First-principles data

- Pt3Ti3Zn2 (Immm, orthorhombic): r²SCAN C44 135 GPa, C55 120 GPa, C66 85.9 GPa
- ClFe3Na2O14P4Rb (C2/c, monoclinic): r²SCAN+U C46 -5.0 GPa
- NaP2S6Tb (P-1, triclinic): r²SCAN C11 50.5 GPa, C12 14.5 GPa, C13 16.4 GPa, C22 51.8 GPa, C23 24.5 GPa, C33 60.4 GPa
- ordered LaGa0.5Al1.5 (Pmm2, orthorhombic): r²SCAN C44 52.6 GPa, C55 58.7 GPa, C66 53.2 GPa
- Co3Mo2Rh3 (Pm, monoclinic): r²SCAN C44 102 GPa, C55 107 GPa, C66 107 GPa, C15 4.1 GPa, C25 12.6 GPa, C35 -17.3 GPa
- LiNbO3 (C2/c): r²SCAN C46 17.6 GPa
- C26H22N6 (P-1, triclinic): r²SCAN+rVV10 C44 9.4 GPa, C55 8.5 GPa, C66 11.8 GPa, C14 2.7 GPa, C15 -0.9 GPa, C16 -3.1 GPa
- β-PdZn (P4/mmm, tetragonal): r²SCAN C11 252 GPa, C12 98.6 GPa, C13 141 GPa, C33 190 GPa, C44 85.3 GPa, C66 56.4 GPa
- CrO4Ta (C2/m, monoclinic): r²SCAN+U C46 -4.0 GPa
- As5Sc4Y (Immm, orthorhombic): r²SCAN C11 165 GPa, C12 33.5 GPa, C13 68.8 GPa, C22 197 GPa, C23 33.9 GPa, C33 164 GPa
- Cu2H3KO10Se2 (C2/m, monoclinic): r²SCAN C11 128 GPa, C12 36.7 GPa, C13 35.8 GPa, C22 79.6 GPa, C23 34.5 GPa, C33 71.6 GPa
- As3O9Y (Cc, monoclinic): r²SCAN C44 24.6 GPa, C55 18.3 GPa, C66 28.5 GPa, C15 -10.8 GPa, C25 -1.3 GPa, C35 -2.9 GPa